Simulation summary

formula; case; method; remark; initial-state Zn 1s core-level shift (CLS) from the mean Zn binding energy in the defect-free film [eV]; initial-state zinc 1s core-electron binding energy minus that of the same atom without the defect [eV]
a-InGaZnO₄ (cooling rate 270 K/ps); "Zn atom (bonded to 3 O; 2.30 Å from the defect) at interstitial H (charge +1; as a hydroxyl; nearest metals Zn at 2.3 Å, Zn at 2.4 Å, Ga at 2.5 Å, Ga at 2.8 Å and In at 3.2 Å)"; r²SCAN; "not checked against measurements; a learned potential made the glass; without the cell's charged background, about 0.2 eV higher per unit of positive charge; with the core hole its sign may differ"; 0.77; 0.57
amorphous indium gallium zinc oxide with an atomic ratio of In:Ga:Zn = 1:1:4; "Zn atom (bonded to 4 O; 3.91 Å from the defect) at an O vacancy (charge 0; the missing O was bonded to 1 In and 3 Zn; nearest metals Zn at 1.5 Å, Zn at 1.7 Å, Zn at 1.8 Å, In at 2.3 Å and Zn at 3.3 Å)"; r²SCAN; "not checked against measurements; a learned potential made the glass; with the core hole its sign may differ"; 0.33; 0.18
amorphous oxide of Ga and Zn in the atomic ratio 1:2; "Zn atom (bonded to 4 O; 3.69 Å from the defect) at an O vacancy holding two H (charge +2; as one H on metal and a hydroxyl; the missing O was bonded to 2 Ga and 1 Zn; nearest metals Ga at 1.8 Å, Ga at 1.9 Å, Zn at 2.3 Å, Zn at 2.7 Å and Zn at 3.6 Å)"; r²SCAN; "not checked against measurements; a learned potential made the glass; without the cell's charged background, about 0.2 eV higher per unit of positive charge; with the core hole its sign may differ"; 0.20; 0.02
amorphous In-Zn oxide (In:Zn = 1:3); "Zn atom (bonded to 4 O; 3.71 Å from the defect) at interstitial H (charge -1; as a hydroxyl; nearest metals Zn at 2.2 Å, Zn at 2.4 Å, Zn at 2.4 Å, Zn at 2.4 Å and Zn at 2.4 Å)"; r²SCAN; "not checked against measurements; a learned potential made the glass; it may ionize in a larger cell; metals trap two of the electrons, and in HSE06 such forms are almost never as stable as charge +1; without the cell's charged background, about 0.2 eV higher per unit of positive charge; with the core hole its sign may differ"; 0.09; 0.16
amorphous In-Ga-Zn oxide (In:Ga:Zn = 4:2:3); "Zn atom (bonded to 4 O; 2.98 Å from the defect) at interstitial H (charge -1; as H on metal; nearest metals In at 1.8 Å, Ga at 2.3 Å, Ga at 2.7 Å, Zn at 2.8 Å and Zn at 3.0 Å)"; r²SCAN; "not checked against measurements; a learned potential made the glass; usually not the lowest form at this charge; without the cell's charged background, about 0.2 eV higher per unit of positive charge; with the core hole its sign may differ"; 0.12; 0.10
amorphous indium gallium zinc oxide with an atomic ratio of In:Ga:Zn = 5:1:3; "Zn atom (bonded to 4 O; to 5 O without the defect; 3.11 Å from the defect) at interstitial H (charge -1; as H on metal; nearest metals Zn at 1.7 Å, In at 1.8 Å, Zn at 2.6 Å, Zn at 3.1 Å and Ga at 3.2 Å)"; r²SCAN; "not checked against measurements; a learned potential made the glass; usually not the lowest form at this charge; without the cell's charged background, about 0.2 eV higher per unit of positive charge; with the core hole its sign may differ"; -0.02; -0.06
amorphous indium gallium zinc oxide with an atomic ratio of In:Ga:Zn = 1:3:6; "Zn atom (bonded to 4 O; 3.59 Å from the defect) at an O vacancy (charge 0; the missing O was bonded to 1 In, 2 Ga and 1 Zn; nearest metals Ga at 1.6 Å, Ga at 1.7 Å, Zn at 1.8 Å, In at 2.8 Å and Ga at 3.2 Å)"; r²SCAN; "not checked against measurements; a learned potential made the glass; with the core hole its sign may differ"; 0.59; 0.36
amorphous indium gallium zinc oxide with an atomic ratio of In:Ga:Zn = 3:1:2; "Zn atom (bonded to 5 O; 3.12 Å from the defect) at interstitial H (charge -1; as H on metal; nearest metals Zn at 1.6 Å, In at 2.1 Å, Zn at 2.6 Å, Zn at 2.7 Å and Zn at 3.1 Å)"; r²SCAN; "not checked against measurements; a learned potential made the glass; usually not the lowest form at this charge; without the cell's charged background, about 0.2 eV higher per unit of positive charge; with the core hole its sign may differ"; -0.03; 0.14
amorphous In-Ga-Zn oxide (In:Ga:Zn = 2:1:2); "Zn atom (bonded to 4 O; 3.76 Å from the defect) at an O vacancy (charge 0; the missing O was bonded to 2 Ga and 1 Zn; nearest metals Ga at 1.4 Å, Ga at 1.7 Å, Zn at 2.0 Å, Zn at 3.0 Å and In at 3.2 Å)"; r²SCAN; "not checked against measurements; a learned potential made the glass; with the core hole its sign may differ"; 0.18; -0.03
amorphous indium gallium zinc oxide with an atomic ratio of In:Ga:Zn = 2:1:1; "Zn atom (bonded to 4 O; 2.33 Å from the defect) at interstitial H (charge -1; as a hydroxyl; nearest metals Zn at 2.3 Å, In at 2.6 Å, In at 2.7 Å, In at 3.0 Å and In at 3.0 Å)"; r²SCAN; "not checked against measurements; a learned potential made the glass; it may ionize in a larger cell; metals trap two of the electrons, and in HSE06 such forms are almost never as stable as charge +1; without the cell's charged background, about 0.2 eV higher per unit of positive charge; with the core hole its sign may differ"; 0.08; 0.32
amorphous oxide of Ga and Zn in the atomic ratio 1:1; "Zn atom (with a share of the trapped electrons; neighbours O at 1.99, 2.00 and 2.08 Å; nearest metal Ga at 2.39 Å; 1.59 Å from the defect) at an O vacancy (charge 0; the missing O was bonded to 1 Ga and 2 Zn; nearest metals Ga at 1.4 Å, Zn at 1.6 Å, Zn at 2.2 Å, Ga at 3.1 Å and Ga at 3.5 Å)"; r²SCAN; "not checked against measurements; a learned potential made the glass; with the core hole its sign may differ"; 0.41; 0.73
amorphous oxide of In and Zn in the atomic ratio 1:1; "Zn atom (neighbours O at 1.96, 1.97 and 2.01 Å; H at 1.75 Å; nearest metal Zn at 2.74 Å; 1.75 Å from the defect) at an O vacancy holding one H (charge +1; as H on metal; the missing O was bonded to 1 In and 3 Zn; nearest metals Zn at 1.9 Å, Zn at 2.0 Å, Zn at 2.2 Å, In at 2.4 Å and Zn at 3.0 Å)"; r²SCAN; "not checked against measurements; a learned potential made the glass; without the cell's charged background, about 0.2 eV higher per unit of positive charge; with the core hole its sign may differ"; 0.87; 0.84
amorphous indium gallium zinc oxide with an atomic ratio of In:Ga:Zn = 5:1:6; "Zn atom (bonded to 3 O and 1 H; to 4 O without the defect; 1.88 Å from the defect) at an O vacancy holding one H (charge -1; as H on metal; the missing O was bonded to 1 In, 1 Ga and 1 Zn; nearest metals Ga at 1.8 Å, Zn at 2.1 Å, In at 2.7 Å, In at 3.0 Å and Zn at 3.0 Å)"; r²SCAN; "not checked against measurements; a learned potential made the glass; it may ionize in a larger cell; metals trap two of the electrons, and in HSE06 such forms are almost never as stable as charge +1; includes a lasting rearrangement of the glass; without the cell's charged background, about 0.2 eV higher per unit of positive charge; with the core hole its sign may differ"; 0.60; 0.91
amorphous In-Ga-Zn oxide (In:Ga:Zn = 1:1:2); "Zn atom (bonded to 4 O; 3.49 Å from the defect) at an O vacancy holding two H (charge 0; as two H on metals; the missing O was bonded to 1 In and 3 Zn; nearest metals Zn at 1.8 Å, In at 2.1 Å, Zn at 2.1 Å, Zn at 2.6 Å and Zn at 3.5 Å)"; r²SCAN; "not checked against measurements; a learned potential made the glass; with the core hole its sign may differ"; 0.26; 0.03
amorphous Ga-Zn oxide (Ga:Zn = 1:5); "Zn atom (bonded to 4 O; 3.44 Å from the defect) at an O vacancy holding one H (charge -1; as H on metal; the missing O was bonded to 4 Zn; nearest metals Zn at 1.4 Å, Zn at 1.6 Å, Zn at 1.8 Å, Zn at 2.2 Å and Zn at 3.6 Å)"; r²SCAN; "not checked against measurements; a learned potential made the glass; metals trap two of the electrons, and in HSE06 such forms are almost never as stable as charge +1; without the cell's charged background, about 0.2 eV higher per unit of positive charge; with the core hole its sign may differ"; 0.34; 0.03
amorphous oxide of In and Zn in the atomic ratio 1:5; "Zn atom (neighbours O at 1.89, 1.95 and 2.01 Å; H at 1.71 Å; nearest metal Zn at 2.75 Å; 1.71 Å from the defect) at an O vacancy holding two H (charge 0; as two H on metals; the missing O was bonded to 1 In and 3 Zn; nearest metals Zn at 2.0 Å, Zn at 2.1 Å, In at 2.4 Å, Zn at 2.6 Å and Zn at 2.6 Å)"; r²SCAN; "not checked against measurements; a learned potential made the glass; with the core hole its sign may differ"; 0.52; 0.48